Relaxed structures from a DFT study of an O vacancy near the interface of amorphous ZrO2 on amorphous SiO2

They can include metastable forms and reference structures, such as a clean host or a free molecule. Learned potentials proposed many of the starting structures, and made any amorphous part.

A periodic cell (O149Si35Zr40), relaxed in r2SCAN:
224
Lattice="11 0 0 0 11 0 0 0 24.5741" pbc="T T T"
Si 8.277 2.213 0.145
Zr 8.105 7.43 0.191
Zr 3.348 10.753 0.252
O 1.425 3.281 0.46
O 0.976 8.732 0.571
Zr 4.301 7.512 0.936
O 9.458 2.896 1.036
O 7.747 0.958 1.06
Zr 10.88 4.481 1.22
O 6.199 8.052 1.157
O 1.682 0.375 1.285
Zr 10.833 10.349 1.304
O 8.988 9.234 1.387
Zr 7.014 10.014 1.479
O 4.067 0.938 1.885
O 3.558 9.321 1.871
Zr 2.418 2.205 2.041
O 8.744 6.581 1.951
O 0.732 5.834 2.351
O 3.34 6.737 2.495
O 10.405 0.793 2.63
O 4.063 3.393 2.658
Zr 5.624 2.023 2.94
O 7.288 3.122 2.854
O 0.145 9.059 2.945
O 5.798 10.861 3.015
Zr 9.128 2.122 3.192
O 9.755 4.23 3.162
O 1.122 3.218 3.268
Zr 1.563 7.623 3.31
Zr 9.264 8.221 3.327
O 7.426 9.075 3.263
Zr 7.797 5.17 3.387
O 5.84 5.69 3.456
Zr 3.654 10.453 3.557
Zr 3.973 5.21 3.81
O 2.45 1.048 3.883
O 8.102 0.672 4.278
Zr 0.256 4.999 4.419
O 10.836 7.11 4.444
O 2.697 8.802 4.506
O 8.338 6.801 4.605
O 2.093 5.98 4.673
O 5.368 1.777 4.817
Zr 6.639 10.076 4.887
Zr 1.155 1.988 5.134
O 10.014 2.375 5.143
O 9.168 9.184 5.292
O 4.63 10.232 5.27
O 3.822 3.862 5.415
O 7.629 4.292 5.439
O 6.085 8.22 5.5
O 4.372 6.314 5.62
O 0.289 0.164 5.68
Zr 6.555 6.204 5.653
O 1.248 3.888 5.83
Zr 9.194 0.312 6.018
O 10.121 5.325 6.137
Zr 9.678 7.371 6.273
Zr 4.154 8.381 6.263
Zr 4.442 2.265 6.559
O 2.407 1.626 6.737
Zr 9.016 3.624 6.696
Zr 2.747 5.184 6.68
O 7.268 10.664 6.72
O 8.422 1.78 7.188
O 7.98 6.713 7.207
O 0.438 8.037 7.168
Zr 0.844 10.063 7.244
O 2.782 9.69 7.445
O 4.869 0.554 7.657
O 3.218 6.993 7.653
O 5.968 2.878 7.775
O 9.807 10.33 7.778
O 5.087 8.761 8.04
O 0.013 3.036 8.105
O 3.416 3.672 8.055
O 1.234 5.499 8.116
Zr 6.786 0.934 8.312
O 5.748 5.706 8.344
O 8.75 4.184 8.639
Zr 1.803 2.224 8.691
O 0.933 0.393 8.775
Zr 1.633 7.402 8.895
Zr 7.741 6.01 9.118
Zr 3.983 10.339 9.102
Zr 10.803 4.622 9.365
O 9.758 6.476 9.402
Zr 5.075 4.005 9.454
Zr 4.85 7.343 9.46
O 8.413 1.094 9.727
O 3.352 1.298 9.673
O 0.372 8.914 9.697
O 6.062 10.449 9.737
O 3.132 8.505 9.803
Zr 10.091 10.756 9.788
O 6.902 7.6 9.951
O 3.726 5.773 10.116
O 5.948 2.189 10.255
O 1.368 3.516 10.422
O 6.857 4.611 10.416
O 1.03 6.25 10.622
Zr 7.963 2.891 10.706
O 9.034 9.26 10.78
O 9.829 3.719 11.041
Zr 10.388 7.651 11.059
Zr 7.021 9.354 11.142
O 10.84 0.905 11.181
O 3.967 3.636 11.246
O 5.079 8.303 11.466
O 3.86 10.568 11.459
Zr 4.223 1.653 11.596
Zr 2.551 5.063 11.643
Zr 0.215 2.581 12.067
O 8.956 6.62 12.106
O 7.342 10.883 12.325
Si 4.162 9.283 12.387
O 2.344 1.864 12.516
O 7.936 2.402 12.598
O 0.367 7.885 12.745
O 5.482 1.586 13.112
Si 7.046 1.187 13.218
O 0.984 4.335 13.152
O 3.442 5.912 13.212
O 7.246 8.199 13.173
O 2.928 8.671 13.233
Si 8.388 7.065 13.527
O 5.205 9.74 13.586
O 0.292 1.843 13.945
Si 1.839 1.413 14.014
O 2.018 10.851 14.226
Si 0.061 7.625 14.3
Si 6.148 8.664 14.328
O 7.709 5.893 14.406
O 9.621 4.16 14.455
O 9.459 7.834 14.482
Si 0.215 4.579 14.592
Si 4.296 6.048 14.564
O 5.335 7.311 14.604
Si 2.328 9.338 14.595
O 7.5 0.9 14.742
O 5.054 4.625 14.793
O 0.406 6.156 14.838
O 2.773 2.185 15.068
O 0.976 8.653 15.136
Si 8.399 4.767 15.352
O 7.029 9.37 15.489
O 3.41 9.285 15.802
O 7.212 3.816 15.948
O 3.449 6.297 15.945
Si 7.647 10.839 15.923
O 0.703 3.876 15.958
Si 5.593 3.928 16.158
O 4.925 2.478 16.465
O 9.176 10.87 16.483
Si 3.377 2.016 16.554
O 9.153 5.426 16.625
O 0.282 1.439 17.024
O 3.087 0.524 17.079
O 6.752 0.306 17.178
Si 0.876 2.957 17.263
Si 3.347 9.957 17.271
O 5.08 4.857 17.409
Si 4.208 6.238 17.382
O 2.473 2.931 17.546
Si 10.001 0.647 17.646
O 5.319 7.403 17.594
O 4.718 9.883 18.06
Si 8.923 5.714 18.188
O 2.325 9.104 18.194
O 9.139 1.796 18.438
O 7.63 6.602 18.369
Si 6.162 10.437 18.381
O 3.119 6.519 18.55
O 0.124 3.517 18.589
Si 6.454 7.587 18.732
O 7.033 9.103 18.7
O 10.188 6.505 18.786
O 10.404 10.57 18.793
O 8.662 4.332 18.982
Si 9.683 3.115 19.224
Si 2.583 7.896 19.255
O 6.068 0.381 19.666
O 1.218 7.566 19.99
Si 10.674 7.205 20.147
O 5.915 7.189 20.211
Si 9.934 10.194 20.3
O 3.62 8.4 20.412
O 9.882 8.588 20.456
O 8.474 10.781 20.644
O 9.784 2.887 20.836
Si 7.087 0.559 20.881
O 7.31 2.134 21.07
Si 4.74 7.585 21.249
O 10.982 10.875 21.336
O 10.478 6.173 21.392
Si 8.527 2.846 21.855
O 4.019 6.272 21.859
O 6.354 10.986 22.191
O 7.99 4.293 22.332
O 5.426 8.506 22.412
O 1.112 1.833 22.748
Si 0.508 0.31 22.789
O 2.739 4.058 22.84
O 5.353 4.271 22.851
Si 10.739 6.563 22.947
O 1.143 7.435 22.867
Si 3.983 5.123 23.009
O 1.789 10.244 23.118
O 8.835 1.974 23.201
Si 6.159 9.743 23.165
Si 6.828 4.453 23.466
O 9.57 7.517 23.476
Si 2.145 2.756 23.606
Si 1.704 8.653 23.73
O 7.507 9.291 23.912
O 10.511 0.036 24.002
O 10.804 5.325 23.999
O 3.3 8.603 24.026
O 3.272 1.765 24.203
O 7.035 5.884 24.151
O 3.951 5.854 24.443
O 5.357 10.363 24.47
O 7.025 3.249 24.556

A periodic cell (O149Si35Zr40, charge +1, net moment 1 μB), relaxed in r2SCAN:
224
Lattice="11 0 0 0 11 0 0 0 24.5741" pbc="T T T"
O 7.016 3.237 0.004
Si 8.274 2.208 0.155
Zr 8.094 7.417 0.195
Zr 3.347 10.75 0.234
O 1.428 3.27 0.458
O 0.979 8.716 0.584
Zr 4.296 7.513 0.916
O 9.454 2.899 1.049
O 7.746 0.964 1.097
Zr 10.89 4.47 1.201
O 6.193 8.039 1.167
O 1.686 0.365 1.291
Zr 10.838 10.338 1.305
O 8.982 9.213 1.407
Zr 7.008 10.002 1.482
O 4.069 0.939 1.881
O 3.546 9.315 1.866
Zr 2.418 2.197 2.034
O 8.717 6.554 1.983
O 0.743 5.818 2.343
O 3.363 6.72 2.493
O 10.413 0.783 2.637
O 4.071 3.404 2.65
Zr 5.631 2.015 2.924
O 7.291 3.145 2.891
O 0.138 9.049 2.953
O 5.794 10.852 3.013
Zr 9.131 2.103 3.192
O 9.735 4.238 3.176
O 1.111 3.211 3.261
Zr 1.562 7.616 3.284
Zr 9.249 8.222 3.338
O 7.406 9.055 3.275
Zr 7.82 5.163 3.392
Zr 3.651 10.449 3.541
O 5.875 5.672 3.574
Zr 3.983 5.2 3.811
O 2.447 1.045 3.878
O 8.099 0.655 4.273
Zr 0.282 4.978 4.41
O 10.825 7.083 4.421
O 2.694 8.788 4.495
O 8.291 6.769 4.622
O 2.113 5.975 4.668
O 5.352 1.774 4.795
Zr 6.632 10.064 4.891
Zr 1.151 1.966 5.135
O 10.008 2.366 5.14
O 9.178 9.154 5.29
O 4.627 10.222 5.26
O 3.822 3.871 5.405
O 7.614 4.349 5.483
O 6.081 8.206 5.557
O 0.283 0.153 5.693
O 4.401 6.304 5.651
O 1.256 3.875 5.822
Zr 6.537 6.224 5.814
Zr 9.187 0.308 6.025
O 10.131 5.312 6.12
Zr 9.718 7.355 6.271
Zr 4.11 8.399 6.261
Zr 4.436 2.257 6.547
O 2.402 1.626 6.734
Zr 9.028 3.62 6.709
Zr 2.739 5.176 6.695
O 7.265 10.664 6.713
O 8.412 1.783 7.179
O 8.016 6.771 7.231
O 0.444 8.031 7.162
Zr 0.829 10.064 7.272
O 2.776 9.711 7.438
O 4.869 0.556 7.65
O 3.179 7.01 7.617
O 5.961 2.883 7.752
O 9.792 10.338 7.784
O 3.419 3.671 8.041
O 5.072 8.759 8.027
O 0.001 3.044 8.092
O 1.232 5.49 8.117
Zr 6.779 0.944 8.316
O 5.792 5.736 8.261
O 8.748 4.203 8.629
Zr 1.795 2.228 8.695
O 0.917 0.408 8.786
Zr 1.629 7.397 8.908
Zr 7.766 6.035 9.146
Zr 3.985 10.346 9.106
Zr 5.085 4.01 9.43
Zr 10.802 4.619 9.372
O 9.779 6.484 9.397
Zr 4.855 7.354 9.46
O 8.41 1.116 9.726
O 3.348 1.3 9.662
O 0.374 8.922 9.677
O 6.059 10.455 9.73
O 3.134 8.504 9.791
Zr 10.075 10.775 9.802
O 6.898 7.616 9.947
O 3.744 5.77 10.077
O 5.949 2.203 10.228
O 1.361 3.513 10.416
O 6.846 4.634 10.396
O 1.043 6.252 10.625
Zr 7.953 2.902 10.718
O 9.032 9.268 10.783
O 9.82 3.725 11.038
Zr 10.394 7.667 11.065
O 10.828 0.915 11.192
O 3.971 3.642 11.215
Zr 7.018 9.366 11.159
O 3.856 10.57 11.447
O 5.074 8.308 11.454
Zr 4.206 1.659 11.595
Zr 2.561 5.065 11.643
Zr 0.208 2.591 12.083
O 8.948 6.631 12.077
O 7.352 10.911 12.309
Si 4.16 9.287 12.384
O 2.341 1.878 12.514
O 7.919 2.427 12.605
O 0.373 7.885 12.742
O 5.473 1.591 13.096
O 0.998 4.343 13.149
Si 7.039 1.2 13.221
O 3.457 5.914 13.196
O 7.252 8.208 13.163
O 2.933 8.673 13.234
Si 8.388 7.063 13.511
O 5.219 9.746 13.565
O 0.295 1.846 13.948
Si 1.844 1.42 14.018
O 2.034 10.858 14.21
Si 0.066 7.63 14.3
Si 6.154 8.671 14.324
O 9.634 4.174 14.442
O 7.71 5.886 14.38
O 9.462 7.825 14.466
Si 0.228 4.589 14.597
Si 4.305 6.051 14.559
O 5.34 7.318 14.588
Si 2.331 9.346 14.595
O 7.487 0.905 14.74
O 5.059 4.627 14.783
O 0.427 6.165 14.838
O 2.778 2.195 15.066
O 0.971 8.671 15.127
Si 8.403 4.771 15.34
O 7.032 9.377 15.483
O 3.41 9.287 15.802
O 7.218 3.816 15.931
O 3.458 6.304 15.937
Si 7.645 10.846 15.926
O 0.704 3.879 15.962
Si 5.6 3.93 16.15
O 4.931 2.481 16.457
O 9.176 10.882 16.476
Si 3.384 2.022 16.554
O 9.148 5.439 16.611
O 0.285 1.442 17.025
O 3.092 0.529 17.072
O 6.749 0.311 17.178
Si 0.88 2.959 17.268
Si 3.347 9.961 17.272
O 5.088 4.861 17.399
Si 4.219 6.245 17.376
O 2.479 2.935 17.546
Si 10.003 0.651 17.646
O 5.338 7.403 17.583
O 4.72 9.88 18.056
Si 8.933 5.717 18.18
O 2.325 9.113 18.2
O 9.142 1.797 18.443
O 7.652 6.617 18.382
Si 6.16 10.441 18.382
O 3.132 6.533 18.544
O 0.129 3.514 18.597
Si 6.465 7.593 18.729
O 7.036 9.111 18.702
O 10.209 6.497 18.773
O 10.4 10.568 18.79
O 8.668 4.334 18.973
Si 9.685 3.116 19.225
Si 2.587 7.902 19.255
O 6.062 0.385 19.668
O 1.225 7.565 19.995
Si 10.68 7.202 20.135
O 5.918 7.193 20.207
Si 9.928 10.187 20.293
O 3.621 8.402 20.421
O 9.88 8.581 20.449
O 8.471 10.778 20.646
O 9.774 2.889 20.841
Si 7.082 0.552 20.883
O 7.3 2.126 21.093
Si 4.742 7.577 21.244
O 10.971 10.865 21.341
O 10.473 6.171 21.386
Si 8.522 2.84 21.862
O 4.022 6.26 21.851
O 6.353 10.965 22.192
O 7.988 4.284 22.356
O 5.431 8.478 22.43
Si 0.492 0.304 22.789
O 1.098 1.826 22.753
O 2.733 4.051 22.837
O 5.347 4.26 22.866
Si 10.735 6.552 22.938
O 1.134 7.43 22.872
Si 3.979 5.117 23.001
O 1.775 10.241 23.131
O 8.834 1.969 23.216
Si 6.159 9.725 23.165
Si 6.82 4.439 23.48
O 9.564 7.49 23.494
Si 2.142 2.748 23.595
Si 1.694 8.648 23.731
O 7.506 9.28 23.928
O 10.502 0.027 24.013
O 10.811 5.31 23.992
O 3.293 8.608 24.018
O 3.268 1.757 24.199
O 7.027 5.867 24.179
O 3.941 5.855 24.435
O 5.358 10.348 24.478

A periodic cell (O149Si35Zr40, charge +2), relaxed in r2SCAN:
224
Lattice="11 0 0 0 11 0 0 0 24.5741" pbc="T T T"
O 7.024 3.26 0.03
Si 8.279 2.227 0.17
Zr 8.094 7.432 0.162
Zr 3.351 10.757 0.228
O 1.446 3.275 0.459
O 0.987 8.719 0.58
Zr 4.299 7.523 0.898
O 7.748 0.991 1.13
O 9.458 2.923 1.071
Zr 10.914 4.474 1.177
O 6.194 8.039 1.161
O 1.695 0.377 1.293
Zr 10.852 10.343 1.301
O 8.988 9.208 1.407
Zr 7.014 10.001 1.479
O 4.085 0.942 1.891
O 3.529 9.312 1.877
Zr 2.434 2.2 2.033
O 8.705 6.534 1.967
O 0.756 5.818 2.334
O 3.416 6.705 2.506
O 10.419 0.782 2.643
O 4.097 3.422 2.649
Zr 5.655 2.004 2.923
O 7.295 3.177 2.926
O 0.147 9.043 2.947
O 5.809 10.832 3.019
Zr 9.132 2.096 3.194
O 9.712 4.26 3.214
O 1.105 3.211 3.252
Zr 7.851 5.191 3.348
Zr 1.585 7.623 3.266
Zr 9.258 8.22 3.33
O 7.401 9.014 3.26
Zr 3.674 10.453 3.543
Zr 4.003 5.186 3.825
O 5.936 5.628 3.751
O 2.454 1.043 3.877
O 8.091 0.644 4.261
Zr 0.309 4.976 4.402
O 10.84 7.081 4.405
O 2.699 8.785 4.499
O 8.284 6.723 4.613
O 2.142 5.969 4.658
O 5.314 1.762 4.778
Zr 6.663 10.007 4.891
Zr 1.145 1.95 5.128
O 10.001 2.357 5.14
O 9.157 9.137 5.268
O 4.664 10.18 5.257
O 3.815 3.874 5.399
O 7.596 4.426 5.543
O 6.101 8.139 5.592
O 0.273 0.143 5.688
O 4.415 6.279 5.71
O 1.257 3.867 5.815
Zr 9.178 0.317 6.027
Zr 6.507 6.196 5.98
O 10.146 5.314 6.107
Zr 9.743 7.348 6.257
Zr 4.082 8.398 6.263
Zr 4.417 2.243 6.543
O 2.386 1.619 6.734
Zr 9.053 3.626 6.722
Zr 2.723 5.168 6.713
O 7.266 10.655 6.704
O 8.388 1.798 7.161
O 0.435 8.042 7.159
O 8.054 6.832 7.256
Zr 0.822 10.077 7.283
O 2.772 9.72 7.433
O 4.864 0.547 7.638
O 3.129 7.025 7.59
O 5.941 2.881 7.738
O 9.783 10.356 7.779
O 3.411 3.667 8.034
O 5.061 8.743 8.012
O 10.986 3.053 8.079
O 1.22 5.49 8.124
O 5.84 5.767 8.164
Zr 6.77 0.946 8.311
O 8.75 4.226 8.62
Zr 1.783 2.23 8.704
O 0.903 0.419 8.794
Zr 1.612 7.403 8.914
Zr 3.985 10.35 9.107
Zr 7.797 6.068 9.166
Zr 5.085 3.999 9.422
Zr 10.799 4.618 9.386
O 9.799 6.49 9.415
Zr 4.854 7.364 9.475
O 8.401 1.134 9.714
O 3.344 1.299 9.651
O 0.37 8.934 9.67
O 6.051 10.453 9.723
O 3.134 8.498 9.784
Zr 10.058 10.789 9.807
O 6.891 7.626 9.95
O 3.774 5.755 10.043
O 5.944 2.21 10.214
O 1.35 3.509 10.412
O 6.832 4.654 10.362
O 1.062 6.264 10.638
Zr 7.939 2.909 10.72
O 9.026 9.274 10.784
O 9.807 3.731 11.039
Zr 10.405 7.688 11.086
O 10.81 0.927 11.193
O 3.964 3.637 11.195
Zr 7.013 9.377 11.178
O 5.066 8.309 11.45
O 3.846 10.566 11.44
Zr 4.182 1.655 11.603
Zr 2.564 5.064 11.649
Zr 0.193 2.597 12.101
O 8.957 6.643 12.076
O 7.362 10.943 12.285
Si 4.157 9.29 12.386
O 2.328 1.882 12.515
O 7.896 2.456 12.607
O 0.378 7.922 12.754
O 5.461 1.592 13.085
O 1.01 4.347 13.143
Si 7.031 1.215 13.219
O 3.468 5.921 13.178
O 7.264 8.22 13.16
O 2.943 8.675 13.25
Si 8.397 7.071 13.515
O 5.24 9.757 13.54
Si 1.839 1.422 14.027
O 0.288 1.847 13.954
O 2.033 10.86 14.201
Si 0.075 7.646 14.314
Si 6.161 8.681 14.322
O 9.643 4.187 14.424
O 7.716 5.894 14.376
O 9.469 7.832 14.472
Si 0.235 4.6 14.596
Si 4.311 6.06 14.551
O 5.343 7.329 14.57
Si 2.342 9.354 14.611
O 7.485 0.911 14.729
O 5.062 4.636 14.77
O 0.443 6.175 14.824
O 2.776 2.199 15.066
O 0.983 8.678 15.147
Si 8.408 4.772 15.333
O 7.036 9.387 15.479
O 3.429 9.311 15.808
O 7.22 3.819 15.916
O 3.461 6.319 15.923
Si 7.64 10.861 15.926
O 0.705 3.887 15.957
Si 5.603 3.943 16.142
O 4.928 2.498 16.452
O 9.166 10.903 16.482
Si 3.382 2.036 16.558
O 9.158 5.428 16.607
O 0.279 1.457 17.03
O 3.093 0.544 17.078
O 6.727 0.326 17.164
Si 0.877 2.973 17.272
Si 3.352 9.978 17.284
O 5.097 4.883 17.385
Si 4.222 6.262 17.365
O 2.476 2.951 17.545
O 5.332 7.429 17.57
Si 9.996 0.667 17.653
O 4.712 9.9 18.09
Si 8.929 5.726 18.172
O 2.324 9.121 18.196
O 7.646 6.629 18.348
Si 6.161 10.46 18.382
O 9.137 1.812 18.455
O 3.135 6.542 18.535
O 0.125 3.534 18.597
Si 6.468 7.613 18.71
O 7.044 9.131 18.686
O 10.201 6.514 18.763
O 10.391 10.579 18.794
O 8.665 4.353 18.983
Si 9.683 3.134 19.231
Si 2.589 7.909 19.249
O 6.081 0.409 19.665
O 1.226 7.571 19.989
Si 10.681 7.212 20.123
O 5.93 7.216 20.193
Si 9.926 10.194 20.296
O 3.62 8.404 20.423
O 9.883 8.588 20.456
O 8.472 10.782 20.671
O 9.778 2.903 20.849
Si 7.086 0.564 20.89
O 7.305 2.135 21.12
Si 4.752 7.583 21.231
O 10.973 10.872 21.344
O 10.482 6.174 21.373
O 4.044 6.259 21.841
Si 8.532 2.85 21.874
O 6.339 10.975 22.193
O 8.001 4.295 22.375
O 5.436 8.476 22.433
Si 0.495 0.314 22.787
O 1.105 1.834 22.759
O 2.743 4.056 22.835
O 5.352 4.255 22.877
Si 10.755 6.552 22.918
O 1.147 7.438 22.864
Si 3.989 5.122 22.992
O 1.78 10.254 23.135
O 8.845 1.986 23.238
Si 6.157 9.731 23.159
Si 6.823 4.446 23.486
O 9.58 7.478 23.494
Si 2.156 2.752 23.589
Si 1.699 8.659 23.722
O 7.51 9.292 23.923
O 10.51 0.036 24.018
O 10.842 5.31 23.98
O 3.298 8.625 24.015
O 3.278 1.761 24.207
O 7.02 5.881 24.18
O 3.943 5.868 24.427
O 5.364 10.344 24.488

A periodic cell (O149Si35Zr40), relaxed in r2SCAN:
224
Lattice="11 0 0 0 11 0 0 0 24.5741" pbc="T T T"
O 7.162 3.687 0.099
Si 8.165 2.408 0.198
Zr 8.113 7.519 0.17
Zr 3.4 10.777 0.196
O 1.516 3.202 0.468
Zr 4.388 7.562 0.91
O 1.072 8.564 0.893
O 9.49 2.834 1.046
O 7.345 1.306 1.122
O 6.265 8.117 1.144
O 1.754 0.355 1.274
Zr 10.992 4.422 1.253
O 9.1 9.106 1.359
Zr 7.22 10.15 1.477
Zr 10.786 10.632 1.585
O 4.09 0.975 1.849
O 8.638 6.498 1.935
O 3.587 9.314 1.892
Zr 2.372 2.144 2.129
O 0.734 5.95 2.271
O 3.457 6.733 2.489
O 4.155 3.423 2.602
Zr 5.692 2.028 2.838
O 0.108 1.329 2.927
O 7.358 3.176 2.988
O 5.845 10.843 3.011
Zr 9.139 1.919 3.078
Zr 1.56 7.776 3.058
O 0.088 9.268 3.096
O 1.375 3.54 3.247
O 9.819 4.262 3.15
O 7.446 9.045 3.232
Zr 7.896 5.137 3.329
Zr 9.255 8.219 3.291
Zr 3.746 10.476 3.519
O 5.953 5.577 3.74
Zr 3.98 5.169 3.759
O 2.59 1.102 3.966
O 8.147 0.557 4.252
Zr 0.35 5.098 4.363
O 10.866 7.174 4.362
O 2.703 8.812 4.436
O 8.297 6.712 4.586
O 5.377 1.768 4.739
O 2.172 6.014 4.652
Zr 6.691 9.989 4.873
Zr 1.046 1.989 4.981
O 9.931 2.338 5.166
O 9.09 9.134 5.29
O 4.688 10.171 5.258
O 3.781 3.858 5.367
O 6.092 8.12 5.533
O 0.231 0.158 5.613
O 7.614 4.422 5.557
O 4.427 6.25 5.689
O 1.189 3.868 5.798
Zr 6.506 6.178 5.911
Zr 9.155 0.356 6.048
O 10.146 5.365 6.076
Zr 9.722 7.39 6.226
Zr 4.066 8.366 6.186
Zr 4.371 2.193 6.428
O 2.318 1.59 6.681
Zr 9.099 3.634 6.657
Zr 2.697 5.154 6.651
O 7.257 10.666 6.709
O 8.352 1.834 7.187
O 8.036 6.833 7.233
O 0.42 8.089 7.157
Zr 0.855 10.129 7.176
O 2.777 9.683 7.388
O 4.831 0.531 7.613
O 3.123 7.005 7.56
O 5.87 2.858 7.687
O 9.823 10.358 7.761
O 3.37 3.65 8.003
O 5.053 8.715 7.963
O 10.996 3.029 8.102
O 1.192 5.503 8.095
O 5.82 5.737 8.15
Zr 6.737 0.957 8.281
Zr 1.796 2.211 8.626
O 8.779 4.217 8.598
O 0.948 0.368 8.769
Zr 1.594 7.414 8.861
Zr 7.784 6.026 9.111
Zr 3.964 10.335 9.057
Zr 5.072 3.969 9.356
Zr 10.81 4.614 9.372
O 9.777 6.475 9.43
Zr 4.846 7.348 9.419
O 3.344 1.289 9.643
O 8.392 1.079 9.703
O 0.363 8.907 9.729
O 6.026 10.424 9.697
O 3.128 8.484 9.752
Zr 10.091 10.733 9.777
O 6.878 7.582 9.936
O 3.77 5.74 10.029
O 5.947 2.18 10.172
O 6.833 4.603 10.315
O 1.367 3.513 10.414
O 1.063 6.248 10.61
Zr 7.962 2.873 10.669
O 9.02 9.238 10.771
O 9.815 3.709 11.03
Zr 10.399 7.643 11.084
Zr 7.005 9.349 11.12
O 10.819 0.91 11.158
O 3.977 3.621 11.175
O 5.06 8.295 11.438
O 3.838 10.556 11.436
Zr 4.202 1.64 11.563
Zr 2.574 5.052 11.604
Zr 0.217 2.581 12.052
O 8.951 6.603 12.105
O 7.337 10.879 12.291
Si 4.153 9.277 12.369
O 2.35 1.865 12.509
O 7.913 2.398 12.561
O 0.39 7.831 12.761
O 5.476 1.571 13.071
Si 7.042 1.176 13.196
O 0.976 4.327 13.155
O 3.452 5.888 13.19
O 7.249 8.193 13.156
O 2.929 8.662 13.228
Si 8.386 7.055 13.526
O 5.21 9.735 13.555
O 0.288 1.829 13.924
Si 1.836 1.405 14.005
O 2.013 10.841 14.203
Si 0.069 7.594 14.317
Si 6.149 8.661 14.309
O 7.703 5.898 14.423
O 9.608 4.166 14.47
O 9.466 7.819 14.475
Si 0.21 4.558 14.605
Si 4.295 6.044 14.556
O 5.327 7.312 14.577
Si 2.324 9.331 14.588
O 7.52 0.881 14.714
O 5.054 4.624 14.795
O 0.413 6.132 14.875
O 2.762 2.173 15.067
O 0.975 8.644 15.134
Si 8.394 4.778 15.378
O 7.03 9.366 15.469
O 3.4 9.283 15.797
O 3.461 6.307 15.944
Si 7.644 10.834 15.919
O 0.67 3.831 15.972
O 7.205 3.822 15.964
Si 5.585 3.928 16.166
O 4.913 2.478 16.458
O 9.155 10.848 16.535
Si 3.368 2.011 16.555
O 9.144 5.438 16.653
O 6.715 0.308 17.144
O 3.095 0.519 17.079
O 0.265 1.4 17.065
Si 0.855 2.923 17.287
Si 3.341 9.95 17.27
O 5.06 4.847 17.416
Si 4.216 6.246 17.388
O 2.457 2.915 17.549
O 5.362 7.376 17.597
Si 9.984 0.619 17.707
O 4.72 9.847 18.038
Si 8.944 5.708 18.228
O 2.321 9.115 18.21
O 7.672 6.618 18.441
Si 6.152 10.432 18.359
O 9.115 1.78 18.471
O 0.114 3.478 18.623
O 3.132 6.551 18.554
O 7.044 9.114 18.677
O 10.228 6.465 18.833
Si 6.475 7.594 18.754
O 10.395 10.577 18.887
O 8.663 4.318 19
Si 9.668 3.091 19.262
Si 2.596 7.918 19.283
O 6.041 0.379 19.638
O 1.234 7.597 20.029
O 5.927 7.229 20.236
Si 10.7 7.189 20.192
O 3.639 8.421 20.435
Si 9.892 10.164 20.383
O 9.861 8.55 20.488
O 8.417 10.75 20.668
Si 7.041 0.559 20.87
O 9.74 2.862 20.879
O 7.266 2.139 21.029
Si 4.753 7.606 21.287
O 10.569 6.145 21.436
O 10.871 10.809 21.505
Si 8.441 2.869 21.853
O 4.031 6.281 21.875
O 6.288 0.009 22.176
O 7.943 4.351 22.248
O 5.443 8.524 22.459
O 1.049 1.784 22.81
O 2.732 4.047 22.852
O 5.344 4.266 22.876
Si 0.41 0.272 22.952
Si 3.972 5.127 23.028
Si 10.773 6.505 23.006
O 1.161 7.387 23.055
Si 6.179 9.78 23.185
O 8.624 2.037 23.252
O 1.639 10.166 23.326
Si 6.822 4.651 23.392
O 9.595 7.466 23.481
Si 2.172 2.695 23.572
O 6.938 6.165 23.867
O 7.579 9.409 23.902
O 3.338 1.659 23.976
O 10.806 5.239 24.035
Si 1.667 8.591 23.976
O 3.298 8.631 24.065
O 10.435 0.107 24.203
O 3.955 5.877 24.454
O 5.4 10.377 24.501
